DFT results

Calculations on an O atom (bonded to 1 Ga and 2 Zn at 1.84 to 1.95 Å) in low-density amorphous InGaZnO4 (5.53 g/cm³) (quenched, defect-free, sample ID 8) with DFT (r2SCAN) (remark: such values missed their lab check; a learned potential made the glass) yield a ¹⁷O C_Q of 5.61 MHz and an asymmetry ηQ of the quadrupole coupling tensor of 0.42. With r²SCAN with semicore states, we obtain for an O atom (bonded to 1 In and 2 Ga at 1.84 to 2.19 Å) in In-Ga-O in the amorphous phase (In:Ga at. ratio 1:2) (quenched, defect-free, sample ID 2) (remark: such values missed their lab check; a learned potential made the glass) a ¹⁷O C_Q of 4.97 MHz. With LAK on r²SCAN geometries, we obtain for an O atom (bonded to 2 In and 1 Ga at 1.80 to 2.15 Å) in amorphous indium gallium zinc oxide with an atomic ratio of In:Ga:Zn = 1:2:1 (quenched, defect-free, sample ID 1) (remark: such values missed their lab check; a learned potential made the glass) a ¹⁷O C_Q of 5.08 MHz. Calculations on an O atom (bonded to 2 In and 2 Ga at 1.91 to 2.42 Å) in In-Ga-O in the amorphous phase (In:Ga at. ratio 3:1) (quenched, defect-free, sample ID 3) with DFT (r2SCAN) (remark: such values missed their lab check; a learned potential made the glass) yield a ¹⁷O C_Q of -3.24 MHz and an asymmetry ηQ of the quadrupole coupling tensor of 0.23.